Computed values

According to r²SCAN, tetragonal AlSr3 (space group P4/mmm, tetragonal) has an intrinsic resistivity at 300 K of 32.3 μΩ·cm.

At the PBEsol level, monoclinic Ge2Si2TaTi (space group C2, monoclinic) (on the lattice of ZrTiGe2Si2) shows an intrinsic resistivity at 300 K of 20.6 μΩ·cm.

According to PBEsol, orthorhombic Pt2V (space group Cmcm, orthorhombic) has an intrinsic resistivity at 300 K of 35.4 μΩ·cm.

At the r²SCAN level, cubic GaRh7 (space group Fm-3m, cubic) shows an intrinsic resistivity at 300 K of 8.0 μΩ·cm.

At the PBEsol level, orthorhombic InSc2Zn (space group Cmcm, orthorhombic) (remark: doubtful: the cells may differ in a second way, such as a distortion that only some of them made, so their differences needn't come from the stated change) shows an intrinsic resistivity at 300 K of 30.4 μΩ·cm.

According to PBEsol, FeB-type HfSi (space group Pnma) has an intrinsic resistivity at 300 K of 17.8 μΩ·cm.

At the PBEsol level, Ti2WC2Si (space group P63mc) shows an intrinsic resistivity at 300 K of 26.7 μΩ·cm.

At the PBEsol level, tetragonal Al5NiPd4 (space group P4/mmm, tetragonal) shows an intrinsic resistivity at 300 K of 8.3 μΩ·cm.

According to r²SCAN, tetragonal AgBaGe2Si (space group I4mm, tetragonal) has an intrinsic resistivity at 300 K of 20.1 μΩ·cm.

At the PBEsol level, tetragonal Ag2LaZn4 (space group I4/mmm, tetragonal) shows an intrinsic resistivity at 300 K of 18.8 μΩ·cm.

At the PBEsol level, hexagonal InN2V4Zn (space group P-6m2, hexagonal) shows an intrinsic resistivity at 300 K of 33.8 μΩ·cm.

At the r²SCAN level, tetragonal ordered Sr0.5Ca1.5Cu (space group P4mm, tetragonal) shows an intrinsic resistivity at 300 K of 19.0 μΩ·cm.

At the PBEsol level, face-centered cubic Ir (+0.8% uniaxial strain along [110]) shows an intrinsic resistivity at 300 K of 4.4 μΩ·cm. Measurements on unstrained Ir (Fm-3m) find a resistivity of 5.3 μΩ cm (298 K, near room temperature).

At the r²SCAN level, hexagonal C2N3Nb4W (space group P-6m2, hexagonal) shows an intrinsic resistivity at 300 K of 29.7 μΩ·cm.

According to PBEsol, PtCd3 (space group Pmmm) has an intrinsic resistivity at 300 K of 7.2 μΩ·cm.

At the r²SCAN level, rhombohedral YZr2 (space group R-3m, rhombohedral) shows an intrinsic resistivity at 300 K of 114.0 μΩ·cm.

According to PBEsol, YZrSnC (space group P-3m1) (on the lattice of ScZrSnC) (remark: doubtful) has an intrinsic resistivity at 300 K of 24.0 μΩ·cm.

At the r²SCAN level, tetragonal BaPt2Y (space group P4/mmm, tetragonal) shows an intrinsic resistivity at 300 K of 14.3 μΩ·cm.

According to PBEsol, orthorhombic CNZr2 (space group Pmma, orthorhombic) has an intrinsic resistivity at 300 K of 31.4 μΩ·cm.

At the r²SCAN level, tetragonal GeNbNi (space group P4/nmm, tetragonal) (on the lattice of ZrNiGe) shows an intrinsic resistivity at 300 K of 69.6 μΩ·cm.

According to r²SCAN, Ca2LaSc (space group P4mm) (remark: doubtful) has an intrinsic resistivity at 300 K of 86.7 μΩ·cm.

At the r²SCAN level, rhombohedral AuLaPtZn (space group R3m, rhombohedral) shows an intrinsic resistivity at 300 K of 18.2 μΩ·cm.

According to r²SCAN, orthorhombic Al4AuPd2 (space group Cmmm, orthorhombic) has an intrinsic resistivity at 300 K of 12.8 μΩ·cm.

At the PBEsol level, Cu2Si (space group R-3m) shows an intrinsic resistivity at 300 K of 10.9 μΩ·cm.

At the PBEsol level, tetragonal As3STi2 (space group P4mm, tetragonal) shows an intrinsic resistivity at 300 K of 45.3 μΩ·cm.

At the PBEsol level, orthorhombic C2Nb2Ta (space group Immm, orthorhombic) shows an intrinsic resistivity at 300 K of 14.7 μΩ·cm.

According to r²SCAN, tetragonal NbPtRhZn (space group I-4m2, tetragonal) has an intrinsic resistivity at 300 K of 27.8 μΩ·cm.

At the PBEsol level, SrMgPd2Ga (space group I-4m2) shows an intrinsic resistivity at 300 K of 12.0 μΩ·cm.

According to r²SCAN, Co2CuSi2 (space group P4/mbm) has an intrinsic resistivity at 300 K of 13.3 μΩ·cm.

According to r²SCAN, rhombohedral Ag5Sn (space group R32, rhombohedral) has an intrinsic resistivity at 300 K of 10.8 μΩ·cm.

According to PBEsol, Ti2SiGe (space group Amm2) has an intrinsic resistivity at 300 K of 21.1 μΩ·cm.

According to r²SCAN, rhombohedral AsIn2N (space group R3m, rhombohedral) (on the lattice of In2NP) (remark: doubtful) has an intrinsic resistivity at 300 K of 92.0 μΩ·cm.